Calculated properties

With r²SCAN+rVV10, we obtain for the (11-20) surface of rhombohedral Cd7GdSbSe8Te7Zn8 (space group R3m) a surface energy of 0.5 J/m².
Calculations on Ti9O2N8 (space group C2/m) with r2SCAN meta-GGA yield a bulk modulus of 242 GPa.
With r2SCAN meta-GGA, we obtain for CsPt2Zn3 (space group Cmcm) a density of 9.23 g/cm³, an energy above competing phases of 27 meV/atom, a cohesive energy of 3.19 eV/atom and a states at Fermi level of 0.24 per eV per atom.
With r2SCAN meta-GGA, we obtain for the (20-3) surface of monoclinic Hf5N10Y4 (space group C2/m) a work function of 2.5 eV.
Calculations on Vac_{Zn}× in tetragonal HgTe2Zn (space group I-42d) (under zinc-rich conditions) with r²SCAN+rVV10 yield a defect formation energy of 1.9 eV.
Calculations on monoclinic AlCl2Cs2CuF4 (space group P21/m) with r2SCAN meta-GGA yield a hole self-trapping energy of 1.50 eV and a depth of the self-trapped hole's level of 3.55 eV.
With the study of a defect (r²SCAN, against HSE06's band edges), we obtain for H_{i} in tetragonal AlCd2CuTe4 (space group I-42m) a defect's formation energy in mid-gap, under the growth that favours it of 1.87 eV.
Calculations on orthorhombic N6Ti5 (space group Cmc21) with r2SCAN meta-GGA yield an energy of formation of -1.7 eV per atom.